DFT results

Q: What does r²SCAN give for an interstitial O2 molecule in a-InGaZnO of composition In:Ga:Zn = 1:3:2 (mean of void-adjacent sites) (remark: a learned potential made the glass; not checked against measurements, and a related check on crystals missed)?
A: The effective U parameter (correlation energy) is 0.02 eV.

Q: What does r²SCAN give for an interstitial O2 molecule in amorphous In-Zn oxide (In:Zn = 2:1) (at a site beside a void where it rests at charge 0 as a triplet O2 molecule, with O bonded to no metal, and O bonded to Zn at 2.27 Å, Zn at 2.45 Å) (remark: a learned potential made the glass; not checked against measurements, and a related check on crystals missed; one site in one model; in a larger cell the conduction band may take its electrons)?
A: The effective U parameter (correlation energy) is -0.03 eV.

Q: What does DD-PBE0 give for amorphous indium gallium oxide (3:1 In:Ga) with one O replaced by N (in place of an O atom that had two Ga neighbors at 1.84 and 1.88 Å and one In neighbor at 2.18 Å) (remark: a learned potential made the glass; not checked against measurements, and a related check on crystals missed; a single hole may be bound too weakly; one site in one model)?
A: The effective U parameter (correlation energy) is -0.26 eV.

Task: estimate the HSE06 result for a peroxide center from intrinsic hole trapping (q = +2) in amorphous indium-gallium-zinc oxide with a metal atom ratio of 3:2:1 (on atoms within a few angstroms of one oxygen site at the valence band top, originally bonded to indium atoms at 2.01, 2.04 and 2.11 Å) (remark: a learned potential made the glass; not checked against measurements, and a related check on crystals missed; a single hole may be bound too weakly; one site in one model).
Answer: effective U parameter (correlation energy) -0.52 eV

Q: What does HISS give for an N vacancy near the interface of SiO2 on GaN(1-100) (0.6 Å into the GaN from interface 2, at a site bonded to 3 Ga + 1 Si) (remark: one site in one model; the defect moves or rebonds away from this site; the same calculation in HSE06 missed its lab check)?
A: The Hubbard U of the defect level, U_eff, with q = 0 as the middle charge state is 0.02 eV.

Q: What does r²SCAN give for O at an interstitial site in amorphous In-Ga-Zn oxide (In:Ga:Zn = 3:1:1 at. ratio) (peroxo site (q = 0 geometry), O(1)–In 2.19/2.25 Å, O(2)–Zn 2.05 Å, O(2)–In 2.23 Å) (remark: a learned potential made the glass; not checked against measurements, and a related check on crystals missed; a single hole may be bound too weakly; one site in one model; includes a lasting rearrangement of the glass)?
A: The effective U parameter (correlation energy) is -0.51 eV.

Task: estimate the HSE06 result for V_O defect in the interface region of SiO2 on Si(001) (0.2 Å from interface 2 into the Si, bonded to 2 Si atoms) (remark: one site in one model; this method missed its lab check).
Answer: Hubbard U of the defect level, U_eff, with q = +1 as the middle charge state -0.96 eV

Q: What does HISS give for the nitrogen-on-oxygen substitutional defect in InGaZnO4 (amorphous, low density, 5.53 g/cm³) (on O site, pre-defect bond distances to Zn/In/In = 1.96/2.05/2.07 Å) (remark: a learned potential made the glass; not checked against measurements, and a related check on crystals missed; a single hole may be bound too weakly; one site in one model; includes a lasting rearrangement of the glass)?
A: The effective U parameter (correlation energy) is 1.27 eV.

Q: What does HSE06 give for a silicon dangling bond backed by two Si and one Ge near the interface of HfO2/SiO2 on Si0.5Ge0.5(001) biaxially strained to Si (0.6 Å deep in Si0.5Ge0.5, from interface 1 at its top (001) face bordering SiO2) (remark: one site in one model; this method failed its lab check on Si and SiC)?
A: The Hubbard U of the defect level, U_eff, with q = 0 as the middle charge state is 0.51 eV.

Q: What does HSE06 give for a missing O atom near the interface of Al2O3 with 4H-SiC(0001) (4.8 Å deep in a-Al2O3 on Si-face 4H-SiC (0001), interface 1, 4 Al neighbours) (remark: one site in one model; a lower structure may be missing; this method missed its lab check)?
A: The Hubbard U of the defect level, U_eff, with q = +1 as the middle charge state is -0.41 eV.

Q: What does r²SCAN give for O_i in amorphous In2O3 (site where the 0 charge state forms a peroxide anion, each O coordinated to two In, at 2.13 and 2.21 Å for one O and 2.18 and 2.28 Å for the other) (remark: a learned potential made the glass; not checked against measurements, and a related check on crystals missed; a single hole may be bound too weakly; one site in one model)?
A: The effective U parameter (correlation energy) is -0.51 eV.

Q: What does HSE06 (relaxed in HSE06) give for N on O's site in amorphous In-Ga-Zn oxide (In:Ga:Zn = 2:1:3) (at an O site originally bonded to In at 2.10 Å, In at 2.10 Å, Zn at 2.17 Å, In at 2.26 Å) (remark: a learned potential made the glass; not checked against measurements, and a related check on crystals missed; one site in one model)?
A: The effective U parameter (correlation energy) is 0.02 eV.

Q: What does HISS give for a missing O atom near the interface of SiO2 with 4H-SiC(11-20) (2.2 Å from interface 2 in a-SiO2, coordinated by 2 Si) (remark: one site in one model; not converged with the cell's size; the same calculation in HSE06 missed its lab check)?
A: The Hubbard U of the defect level, U_eff, with q = +1 as the middle charge state is -2.10 eV.

Q: What does r²SCAN give for interstitial hydrogen near the interface between Si3N4 and Si(001) (1.6 Å into Si, measured from interface 2, 2 Si bonds (q = +1), 1 Si bonds (q = -1)) (remark: one site in one model; the same calculation in HSE06 missed its lab check)?
A: The Hubbard U of the defect level, U_eff, with q = 0 as the middle charge state is -0.18 eV.

Q: What does r²SCAN give for an interstitial O2 molecule in amorphous In-Ga oxide (In:Ga = 2:1) (at a site beside a void where it rests at charge 0 as a triplet O2 molecule, with O bonded to In at 2.60 Å, and O bonded to In at 2.54 Å) (remark: a learned potential made the glass; not checked against measurements, and a related check on crystals missed; one site in one model; includes a lasting rearrangement of the glass)?
A: The effective U parameter (correlation energy) is -0.54 eV.

Q: What does HSE06 give for interstitial H near the interface of amorphous Al2O3 on amorphous InGaZn4O7 (3.9 Å into the amorphous Al2O3 from interface 1, bonded to 1 O at charge +1, bonded to 2 Al at charge -1) (remark: one site in one model; this method missed its lab check)?
A: The Hubbard U of the defect level, U_eff, with q = 0 as the middle charge state is -3.77 eV.